Calculated properties

We ran binary-encounter-Bethe (BEB) theory on Hartree-Fock orbitals with an ωB97M-V threshold on gaseous MoOS (name: oxosulfidomolybdenum) (remark: not checked against measurements) and found that its electron-impact ionization rate coefficient (Maxwellian electrons, kT = 2 eV) is 3.9e-16 m³/s and its electron-impact ionization rate coefficient (Maxwellian electrons, kT = 3 eV) is 2.7e-15 m³/s. We ran PBEsol on HSE06 geometries on Sr on Hf's site next to interstitial H in HfO2 (Pca21) (charge 0, spin 1/2, about C1 symmetry, nucleus: Hf with 7 O at 2.01 to 2.27 Å, 3.99 Å from the atom with the most spin) (remark: this charge is never the stable one; the electron may be partly the host's own) and found that its net spin on the atom (in its Voronoi cell) is 0.009 electrons. When HCOOH* → COOH* + H* on Ir(111) at an hfac precoverage of 1.9 nm⁻² (1.61 nm² cell, hfac: hexafluoroacetylacetonate) is calculated with harmonic transition-state theory on rev-vdW-DF2 (remark: this method missed its lab check on clean surfaces' barriers), the log10 of the forward rate constant in s⁻¹ (200 °C) is 5.5, the log10 of the forward rate constant in s⁻¹ (300 °C) is 6.7, the log10 of the forward rate constant in s⁻¹ (400 °C) is 7.5 and the log10 of the backward rate constant in s⁻¹ (300 °C, per site at unit coverages) is 2.3. We ran optB88-vdW on rev-vdW-DF2 geometries on an ordered monolayer of the thiol C4H10S (R-SH → RS* + H*, R = butyl, H* on a surface anion) on clean monoclinic ZrO₂(001) (packing density 2.48 molecules/nm², 2 per supercell) (remark: not checked against measurements; the surface may rebuild to a lower form) and found that its reaction energy per molecule (from the uncoated surface and the gas, negative if favourable) is -1.92 eV.